| Formula | Case | Theory | Remark | Result |
|---|---|---|---|---|
| amorphous mixed oxide of indium, gallium and zinc in the atomic proportions 1:2:1 | Ga atom (bonded to 5 O; 2.63 Å from the defect) at interstitial H (charge -1; as H on metal; nearest metals Zn at 1.6 Å, Ga at 1.8 Å, Ga at 2.6 Å, Ga at 3.2 Å and In at 3.2 Å) | r2SCAN meta-GGA | not checked against measurements; a learned potential made the glass; usually not the lowest form at this charge; includes a lasting rearrangement of the glass; without the cell's charged background, about 0.2 eV higher per unit of positive charge; with the core hole its sign may differ | initial-state Ga 1s binding-energy shift (relative to its element's mean in the defect-free film) 0.01 eV; initial-state Ga 1s binding-energy shift (relative to the same atom without the defect) -0.29 eV |
| CH3OH on MeCp-covered Ru(0001) (MeCp coverage 1.9 nm⁻²) | A = 1.59 nm² | r2SCAN+rVV10//rev-vdW-DF2 | the same calculation in rev-vdW-DF2 missed its lab check on clean surfaces | adsorption energy (negative if bound) -0.71 eV |
| aqueous cleavage of the Si-Si bond of Si(NH2)3-SiH3 (a cluster model of silicon-rich nitride) by F⁻ | associative attack at 1 molar etchant, with 3 more water molecules included explicitly | ωB97M-V/SMD//B3LYP-D4 | this method missed its lab check | Gibbs energy barrier at 25 °C (largest rise from the reactants or any minimum reached first) 59.6 kJ/mol; log10 of the Eyring rate per bond in s⁻¹ (25 °C, 1 mol/L of etchant) 2.4; log10 of the second-order Eyring rate constant per bond in L mol⁻¹ s⁻¹ (25 °C, dilute limit) 2.4 |
| corundum (Al2O3) | defect pair of Al-site Ca and Al-site Ge, charge +1, spin 1/2, about C1 symmetry, nucleus: O with 4 Al at 1.84 to 1.98 Å, 2.8 Å from the atom with the most spin | HSE06 hybrid DFT | - | isotropic ¹⁷O hyperfine coupling a -3.39 MHz; axial ¹⁷O hyperfine coupling b (A∥ = a + 2b) -4.19 MHz; quadrupole coupling eQVzz/h of ¹⁷O 2.21 MHz; field-gradient asymmetry η 0.63; net spin on the atom (in its Voronoi cell) 0.022 electrons; net s spin on the atom (in its PAW sphere) 0.001 electrons |
| (0001)-oriented AlN with three-quarters of a monolayer of fluorine atoms, referenced to the topmost aluminum layer | F atom (bonded to 2 Al of the surface) of reacted CF2 (split into C (on Al and N) and 2 × F (on Al)), θ = 1.00 nm⁻² | HSE06 ΔSCF on r2SCAN+rVV10 geometries | not checked against measurements; the slab has an unscreened polarization field; other products may be lower | core-level F 1s binding-energy shift (relative to F bonded to C in gaseous CF2) -1.55 eV |
| freestanding (101)-oriented tetragonal ZrO2 (P42/nmc) thin film with a thickness of 6 cation layers | indexed on a 3.6 × 3.6 × 5.2 Å cell, bare, doped with 1 Al for Zr and 1 F for O per 45 Å² cell, dopants in the middle layers | one-shot HSE06 on r2SCAN+rVV10 orbitals and geometries | not checked against measurements; the k-mesh can miss a band edge | ionisation energy (face with the higher vacuum level) 7.88 eV; ionisation energy (face with the lower vacuum level) 7.85 eV; electron affinity (face with the higher vacuum level) 2.41 eV; electron affinity (face with the lower vacuum level) 2.38 eV; calculated band gap (counting any surface states) 5.47 eV |
| Hf diffusion along the Cu(111)/Ti-terminated TiN(111) coincidence interface | coincidence-site match of 4:3 surface cells, θ = 30°, TiN strain -2.4%, -2.4% | DFT (PBEsol) | the same calculation in r2SCAN missed its lab check; an idealized interface; may depend on the cell's width | migration barrier of the Hf interstitial or interstitialcy (along [-101]) 2.00 eV; migration barrier of the Hf interstitial or interstitialcy (along [1-21]) 2.00 eV |
| interstitial oxygen close to the interface of a-HfO2 on 1L WSe2 | 0.2 Å into the monolayer WSe2 from interface 1, bonded to 1 Hf + 1 Se at charge 0, bonded to 3 Hf at charge -2 | HSE06+D3(BJ) | one site in one model; one charge is only metastable; the defect moves or rebonds away from this site; its depth differs with its charge; this method missed its lab check; includes rebonding | vertical level above valence band of monolayer WSe2 (charge -1 to -2) 1.38 eV; relaxation energy after the vertical transition (charge -1 to -2) 2.60 eV; mass-weighted displacement ΔQ between the charge states (-1/-2) 19.8 amu^½ Å |
| amorphous mixed oxide of indium, gallium and zinc in the atomic proportions 2:3:1 | In atom (bonded to 6 O; 3.69 Å from the defect) at interstitial H (charge -1; as a hydroxyl; nearest metals In at 2.6 Å, Ga at 2.8 Å, In at 2.9 Å, Ga at 3.0 Å and In at 3.1 Å) | LAK on r2SCAN geometries | such values missed their lab check, which had only other elements; a learned potential made the glass; metals trap two of the electrons, and in HSE06 such forms are almost never as stable as charge +1; includes a lasting rearrangement of the glass | quadrupole coupling C_Q of ¹¹⁵In -103 MHz |
| rearranged form of bare β-Si3N4(0001), after adsorbing 18.7 H per nm² | reaction H(g) → H(surface), 1.50 nm² cell | rev-vdW-DF2//r2SCAN+rVV10 | not checked against measurements; a rebuilt layer, which a real surface needn't reach; its edge-sharing tetrahedra may be unusually reactive | mean reaction energy (from zero up to this coverage) -3.10 eV |
| hydroxylated c-In2O3(111) (bixbyite) with 3.4 bridging OH per nm² | etch step *In + *OH + HF(g) + NH3(g) → *In-F + H2O(g) + NH3(g) (HF turning OH into H2O, with NH3 as the proton's relay), in-plane cell area of 1.78 nm² | rev-vdW-DF2//r2SCAN+rVV10 | not checked against measurements | co-adsorption energy of both molecules before reaction (negative if bound) -1.82 eV; reaction energy (from the separated reactants to the separated products) 0.08 eV; reaction energy (from the separated reactants to the separated products, at the best site found) -0.37 eV; reaction energy (from the separated reactants to the adsorbed products, before desorption) -1.60 eV |
| α-cristobalite SiO2(101) surface with 4.9 single silanol groups per nm² | band of the C-C stretch of CH bonded to two C and Hf (the higher in wavenumber of 2 such; 4 modes per cell) at the reacting site after the step O-H* + HfCp2Me2 → O-Hf(C5H5)2Me* + CH4, simulation cell of 1.6 nm² | DFT (PBEsol) | such values missed their lab check in r2SCAN+rVV10; the product may have lower forms | harmonic wavenumber (intensity-weighted mean) 1378 cm-1 |